Computed values

[DFT-r2SCAN] ZrMo3N4 (space group P-3m1), at 9 GPa: N(E) within ~0.2 eV of EF = 0.356 states/eV per atom
[PBE+D3(BJ)] AgPbF6 (space group P-1, triclinic): N(E) within ~0.2 eV of EF = 0.506 states/eV per atom
[DFT-PBE] RuRhAl2 (space group P4/mmm), +1% uniaxial strain along [110]: N(E) within ~0.2 eV of EF = 0.443 states/eV per atom, average band velocity magnitude at EF = 5.085 10⁵ m/s, strain-induced change in total energy = 1.218 meV atom⁻¹, uniaxial normal stress (compression negative) = 2.850 GPa
[DFT-PBE] Nb2CO (space group P-6m2, hexagonal), +3% shear strain between [11-20] and [1-100]: N(E) within ~0.2 eV of EF = 0.114 states/eV per atom, strain-induced change in total energy = 4.490 meV atom⁻¹, shear stress = 4.384 GPa